non-crystalline InGaZnO4, O atom (neighbours Ga at 1.90 Å (which has 3 O), Ga at 1.94 Å (5 O), Ga at 1.97 Å (4 O); 1.97 Å from the defect) at an O vacancy (charge +1; the missing O was bonded to 2 Ga and 1 Zn; nearest metals Ga at 1.1 Å, Zn at 2.1 Å, Ga at 2.8 Å, Ga at 3.0 Å and Ga at 3.2 Å) / HSE06 on r2SCAN geometries (remark: a learned potential made the glass; this form is never the stable one in HSE06) / net s spin on the atom (in its PAW sphere): 0.007 electrons / net p spin on the atom (in its PAW sphere): 0.066 electrons